Computed values

At the DFT-r2SCAN level, Mg3CdTe4 [P-43m] shows an ε_s of 8.0.
According to DFT-PBEsol, Ba4SeS2Te [Pmmm, no. 47] (+0.5% uniaxial strain along [001]) has an ε_s of 18.6.
According to DFT-PBEsol, Zn3Se2Te [Imm2] (+1.5% biaxial strain in the (001) plane) (remark: doubtful) has an ε_s of 11.1.
At the DFT-PBEsol level, Ca2CdSeO6 [R-3, no. 148] shows an ε_s of 19.1.
At the DFT-PBEsol level, In2AlGaP3As [Cm, no. 8] (-0.5% biaxial strain in the (010) plane) (remark: doubtful) shows an ε_s of 13.4.
According to r2SCAN+D3(BJ), orthorhombic zinc silicon nitride (+1% biaxial strain in the (001) plane, other dimensions held) has an ε_s of 9.5.
According to DFT-r2SCAN, BeZnSe2 [Pna21, no. 33] (at 1.5 GPa) has an ε_s of 8.4.
According to DFT-PBEsol, HgTlAs3O6 [R3, no. 146] has an ε_s of 13.0.
According to DFT-PBEsol, Ba2Ag2S2Se [C2/m] (remark: doubtful) has an ε_s of 13.3.
At the DFT-PBEsol level, Cs2HfSe3 [Cmcm, no. 63] shows an ε_s of 11.9.
According to DFT-PBEsol, CsAcTeSe [R3m, no. 160] (+0.5% uniaxial strain along [11-20]) has an ε_s of 12.1.
According to DFT-r2SCAN, 15R-zinc sulfide (-4.5% uniaxial strain along [1-100], other dimensions held) has an ε_s of 8.0. When unstrained ZnS (sphalerite, F-43m) is measured, the static permittivity is 8.